Calculated properties

- bare MgO(100), surface Mg atom (bonded to 5 O, and to N of the adsorbate; 0.2 Å above the adsorbate-free surface's top heavy atom; one of 3 alike) beside intact adsorbed Ti(NMe2)4, coverage 0.71 per nm²: PBEsol ΔSCF on r2SCAN+rVV10 geometries (remark: its lab check passed, but had no case like this) ΔBE(Mg 2p3/2) vs. the substrate peak 0.34 eV